Computed values

Within DFT-r2SCAN, ordered GeS0.25Se0.25Te0.5 in R3m, No. 160 (R3m ordering, 40% unlike pairs) is found to have a mean atomic volume of 25 Å^3/atom.
In4AgCuNi6 in I4/mmm, No. 139 was studied in vdW-DF2, where its mean atomic volume equals 16 Å^3/atom.